Calculated properties

Compound; Symmetry; Case; Functional; Remark; Result
hydroxylated m-ZrO2(-111) slab carrying 4.5 bridging OH per nm²; -; "reaction O-H* + Hf(NMe2)4 → O-Hf(NMe2)3* + HNMe2 (Hf(NMe2)4 = tetrakis(dimethylamido)hafnium) at a full inhibitor layer of butanal (bound by butanal + H* → C4H9O*; 3.0 per nm²), less one molecule per cell,, 1.33 nm² slab cell, gas phase at 10 Pa"; transition-state theory on ωB97M-V//r2SCAN+rVV10; "not checked against measurements; an unconfirmed saddle; the separated products may be too high; with estimated vibrations"; "log10(r_net / s⁻¹) per site at 150 °C, competing reactions neglected 4.1; log10(r_net / s⁻¹) per site at 250 °C, competing reactions neglected 4.1; log10(r_net / s⁻¹) per site at 350 °C, competing reactions neglected 4.0"
low-density a-InGaZnO4 model with ρ = 4.75 g·cm⁻³; -; "O atom (bonded to 2 In and 1 Ga; 3.33 Å from the defect) at an O vacancy (charge +2; the missing O was bonded to 1 In, 1 Ga and 1 Zn; nearest metals In at 2.4 Å, Zn at 2.5 Å, Ga at 3.0 Å, Ga at 3.4 Å and Zn at 3.8 Å)"; LAK on r2SCAN geometries; "such values missed their lab check; a learned potential made the glass; includes a lasting rearrangement of the glass"; ¹⁷O quadrupole coupling C_Q (eQV_zz/h) 4.78 MHz
GaN (wurtzite), Sc content 50% of all cation sites, Sc in alternate (0001) layers only; -; lowest unconstrained ferroelectric switching pathway identified for 48 f.u., Ga24Sc24N48 supercell, zero external stress; DFT-LDA; not checked against measurements; energy barrier to polarisation reversal, ΔEb 66.3 meV per formula unit
aqueous deprotonation step [NbF5(OH)]⁻ → [NbOF5]²⁻ + H⁺; -; -; r2SCAN-D4/SMD//B3LYP-D4 with no outer waters and a literature proton hydration energy; "the same calculation in ωB97M-V/SMD missed its lab check; the method's mean absolute error on like measurements is 4.0 log units"; negative base-10 logarithm of the acid dissociation constant at 25 °C 5.5
asymmetric 50.1° grain boundary (2 -3 0)/(-2 8 -7) (Σ39) in bcc Mo; -; -; DFT (PBEsol); not checked against measurements; EGB 2.12 J/m^2
calcium- and zirconium-codoped wurtzite AlN, with 8.33% and 8.33% of cation sites occupied, respectively; -; fully relaxed, single Al40Ca4Zr4N48 SQS, single domain; DFT (PBEsol); not checked against measurements; "C11 307 GPa; C12 135 GPa; C13 116 GPa; C33 263 GPa; C44 91 GPa"
zinc- and tin-codoped wurtzite AlN, with 12.5% and 12.5% of cation sites occupied, respectively; -; fully relaxed Al36Zn6Sn6N48 supercell, one special quasi-random structure; DFT (r2SCAN); -; "clamped static relative permittivity perpendicular to the c axis 8.93; static k value along c at fixed strain 10.61"
wurtzite GaN; P63mc; Ag on Ga's site; hybrid DFT (HSE06); -; emission linewidth at 300 K for electron capture by the -1 charge state 0.43 eV
gaseous ZrO2; -; name: zirconium dioxide; CCSD(T)//ωB97X-D3(BJ); not checked against measurements; "IE_v 9.22 eV; EA (vertical) 1.55 eV; adiabatic electron affinity (EA_a) 1.66 eV; anion vertical electron detachment energy (VEDE) 1.66 eV"
the reaction SiClCH3* → CH3* + SiCl* on Si-terminated NbSi2(10-12); -; -; harmonic transition-state theory on optB88-vdW//rev-vdW-DF2; "the same calculation in rev-vdW-DF2 missed its lab check on barriers; the surface itself rearranges"; "log10 k_fwd (s⁻¹) at 200 °C 2.7; log10 k_fwd (s⁻¹) at 300 °C 4.4; log10 k_fwd (s⁻¹) at 400 °C 5.5; log10 kb (s⁻¹ per site, unit coverages) at 300 °C 1.2"
Si0.5Ge0.5(100)-(2×1):H (one H per dimer atom); -; etch step (*GeH)(*Si)2SiH + HF(g) → (*Si)2SiHF + *GeH2 (HF breaking the Si-Ge dimer bond), target Si bound before the step to H at 1.49 Å, Ge at 2.46 Å and two Si neighbours at 2.35 and 2.36 Å, 2.46 Å bond severed, in-plane cell area 1.22 nm²; r2SCAN+rVV10; "this method missed its lab check on barriers; one random arrangement of the alloy"; "Ea (from the adsorbed state) 1.41 eV; relative TS energy (separated reactants = 0) 1.21 eV; ΔE‡_rev 2.38 eV"
CCHCH2CCCH2CH2CHO adsorbed on Ru(0001); -; -; rev-vdW-DF2; this method missed its lab check; E_f [CH4(g)/H2O(g)/H2(g) reference] 6.34 eV
beta-Si3N4; P6_3/m, hexagonal; As atom occupying a Si lattice site (AsSi), charge -2, spin 1/2, about C1 symmetry, nucleus: Si with 4 N at 1.64 to 1.78 Å, 3.54 Å from the atom with the most spin; r2SCAN on HSE06 geometries; "this charge is never the stable one; the isotropic part lacks core polarization"; "²⁹Si isotropic hyperfine coupling constant 3.55 MHz; axial component b of the ²⁹Si hyperfine tensor (A∥ = a + 2b) -1.98 MHz"
neutral Kr atom interacting with a neutral Ta atom in vacuum; -; lowest-lying state found, taken as positive with the positive pole at Ta; scalar-relativistic r2SCAN; -; "net electric dipole at a pair distance of 0.35 Å -0.98 D; net electric dipole at a pair distance of 0.4 Å 1.15 D; net electric dipole at a pair distance of 0.45 Å 0.92 D; net electric dipole at a pair distance of 0.5 Å -2.61 D; net electric dipole at a pair distance of 0.6 Å -3.88 D; net electric dipole at a pair distance of 0.7 Å -3.51 D"
aqueous half-reaction [Ru(NH2OH)(H2O)5]³⁺ + e⁻ ⇌ [Ru(NH2OH)(H2O)5]²⁺; -; ligand, in any protonation state: hydroxylamine; r2SCAN-D4/SMD//B3LYP-D4 with 12 explicit outer waters; the method's mean absolute error on like measurements is 0.30 V; E° vs SHE -0.03 V
amorphous phase of In-Ga-Zn-O with 1:3:6 cation stoichiometry; -; "Zn atom (bonded to 3 O; 3.81 Å from the defect) at an O vacancy (charge 0; the missing O was bonded to 2 Ga and 1 Zn; nearest metals Ga at 1.3 Å, Ga at 1.7 Å, Zn at 2.3 Å, Ga at 3.1 Å and Zn at 3.1 Å)"; DFT (r2SCAN); "such values missed their lab check; a learned potential made the glass"; "electric quadrupole interaction constant C_Q(⁶⁷Zn) 55.4 MHz; EFG asymmetry parameter η 0.52"